Formula; Symmetry; Case; Functional; Remark; Energy of formation [eV]
TaTi3C4; Cmmm; neutral Ta vacancy, 48-atom cell, from the pure elements; MS-PBEl; doubtful: it includes the strain energy of another functional's geometry; 7.59
trigonal intermetallic YPdSn; P31m, No. 157; neutral antisite Pd on the Y sublattice (Pd_Y), pure-element reservoirs, 27-atom supercell; DFT-PBEsol; -; 2.56
tetragonal intermetallic Rh3Al; P4/mbm, No. 127; neutral antisite Al on the Rh sublattice (Al_Rh) (12-fold site), supercell of 32 atoms, under aluminum-rich conditions; MACE-MPA-0 (machine-learned potential); -; -1.66
tetragonal intermetallic ZrRuAu2; P4/mmm, No. 123; neutral antisite Au on the Zr sublattice (Au_Zr), pure-element reservoirs, 32-atom supercell; DFT-PBEsol; -; 3.17
trigonal Hf3S5Te; P31m, No. 157; neutral S vacancy (V_S) (site 1 of 2), pure-element reservoirs, 27-atom supercell; r2SCAN+D3(BJ)-ATM; -; 4.49
orthorhombic intermetallic La3Pd; Cmcm, No. 63; neutral Pd vacancy (V_Pd), supercell of 24 atoms, under palladium-rich conditions; DFT-r2SCAN; -; 2.02
tetragonal ordered Ba0.5Sr0.25Ca0.25; P4mm, No. 99; neutral Ba self-interstitial (Ba_i), pure-element reservoirs, 32-atom supercell; DFT-HSE06; doubtful: it includes the strain energy of another functional's geometry; 1.73
monoclinic AcCN2F; P21/m, No. 11; neutral C self-interstitial (C_i), pure-element reservoirs, 40-atom supercell; r2SCAN+rVV10; -; 4.23
trigonal In2GaPSb2; P3m1, No. 156; neutral antisite P on the In sublattice (P_In) (next to 3 P and 1 Sb), pure-element reservoirs, 24-atom supercell; DFT-r2SCAN; -; 2.62
Ti5VC3N3; Pm; neutral Ti vacancy (next to 1 C and 5 N), 24-atom cell, from the pure elements; DFT-PBEsol; -; 5.07
HfTaNb6; Amm2; neutral Nb vacancy (site 4 of 4), 32-atom cell, from the pure elements; r2SCAN+SOC; doubtful: it includes the strain energy of another functional's geometry; 2.59
AuSn3; C2; neutral Au vacancy (site 2 of 3), 32-atom cell, Sn-rich; DFT-PBEsol; -; 0.31
trigonal Ga2AlBP4; P3m1, No. 156; neutral Ga vacancy (V_Ga) (site 1 of 2), pure-element reservoirs, 32-atom supercell; DFT (LDA); doubtful: it includes the strain energy of another functional's geometry; 3.81
hexagonal InGaAlN3 (indium gallium aluminum nitride); P63mc, No. 186; neutral antisite In on the Al sublattice (In_Al), pure-element reservoirs, 48-atom supercell; TM; doubtful: it includes the strain energy of another functional's geometry; 2.78
tetragonal La8PtGe5 (lanthanum platinum germanide); I-4, No. 82; neutral Ge vacancy (V_Ge) (site 2 of 2), pure-element reservoirs, 28-atom supercell; AM05; doubtful: it includes the strain energy of another functional's geometry; 2.34
monoclinic In5AlNP5; Cm, No. 8; neutral P vacancy (V_P) (site 3 of 5), pure-element reservoirs, 24-atom supercell; DFT (LDA); -; 2.41
GdV4Mn3O12; Im-3; neutral V vacancy, 40-atom cell, from the pure elements; DFT-r2SCAN; doubtful: it includes the strain energy of another functional's geometry; 3.90
orthorhombic intermetallic WMo5Ir4Pt2; Pmm2, No. 25; neutral antisite Pt on the Mo sublattice (Pt_Mo) (site 3 of 5), pure-element reservoirs, 48-atom supercell; DFT-r2SCAN; -; 0.13
monoclinic Ti10VSb5 (titanium vanadium antimonide); C2, No. 5; neutral antisite vanadium on the Sb sublattice (next to 10 Ti), pure-element reservoirs, 32-atom supercell; MACE-MPA-0 (machine-learned potential); -; 2.08
triclinic CdZn7SeTe7; P1, No. 1; neutral Se self-interstitial (Se_i), pure-element reservoirs, 32-atom supercell; DFT (LDA); doubtful: it includes the strain energy of another functional's geometry; 1.36
trigonal ordered Ba0.25Ca0.75Al2; P3m1, No. 156; neutral Ca vacancy (V_Ca) (next to 12 Al and 4 Ca), pure-element reservoirs, 36-atom supercell; DFT-HSE06; doubtful: it includes the strain energy of another functional's geometry; 2.03
Mg14NbBi; P-6m2; neutral Mg vacancy (next to 12 Mg), 48-atom cell, from the pure elements; DFT-PBEsol; -; 0.58
rhombohedral Ga7P3As4; R3m, No. 160; neutral Ga vacancy (V_Ga) (site 5 of 7), pure-element reservoirs, 42-atom supercell; DFT-r2SCAN; -; 4.71
trigonal intermetallic RuNi2Al3; P-3m1, No. 164; neutral Ni vacancy (V_Ni), pure-element reservoirs, 36-atom supercell; optB88-vdW; doubtful: it includes the strain energy of another functional's geometry; 0.89